[r²SCAN+rVV10 with HSE06 band edges] Sb2Te2Se/PtTeS heterobilayer (remark: unreliable, as it has next to no gap; this method failed a lab check: barrier for holes): hole barrier from the lower sheet into the upper = -0.857 eV
[r²SCAN+rVV10 with HSE06 band edges] MoSe2/SnS2 heterobilayer (remark: this method failed a lab check: barrier for holes): hole barrier from the lower sheet into the upper = -1.73 eV
[r²SCAN+rVV10 with HSE06 band edges] WSeTe/HfSeS heterobilayer (remark: unreliable, as it has next to no gap; this method failed a lab check: barrier for holes): hole barrier from the lower sheet into the upper = -1.35 eV
[r²SCAN+rVV10 with HSE06 band edges] CdI2 on PtTeSe (remark: this method failed a lab check: barrier for holes): hole barrier from the lower sheet into the upper = 1.06 eV
[r²SCAN+rVV10 with HSE06 band edges] YOBr/WS2 heterobilayer (remark: this method failed a lab check: barrier for holes): hole barrier from the lower sheet into the upper = 2.19 eV
[r²SCAN+rVV10 with HSE06 band edges] CaFI/PtSe2 heterobilayer (remark: this method failed a lab check: barrier for holes): hole barrier from the lower sheet into the upper = 1.24 eV
[r²SCAN+rVV10 with HSE06 band edges] MgI2/arsenene heterobilayer (remark: this method failed a lab check: barrier for holes): hole barrier from the lower sheet into the upper = 1.12 eV
[r²SCAN+rVV10 with HSE06 band edges] PtTeS/PdS2 heterobilayer (remark: this method failed a lab check: barrier for holes): hole barrier from the lower sheet into the upper = 0.0760 eV
[r²SCAN+rVV10 with HSE06 band edges] SrFI/WS2 heterobilayer (remark: this method failed a lab check: barrier for holes): hole barrier from the lower sheet into the upper = 1.36 eV
[r²SCAN+rVV10 with HSE06 band edges] YOI/ZrSeS heterobilayer (remark: this method failed a lab check: barrier for holes): hole barrier from the lower sheet into the upper = 0.592 eV
[r²SCAN+rVV10 with HSE06 band edges] MoSSe/PtSe2 heterobilayer (remark: this method failed a lab check: barrier for holes): hole barrier from the lower sheet into the upper = -0.212 eV
[r²SCAN+rVV10 with HSE06 band edges] PtSeTe on ZrS2 (remark: unreliable, as it has next to no gap; this method failed a lab check: barrier for holes): hole barrier from the lower sheet into the upper = -1.88 eV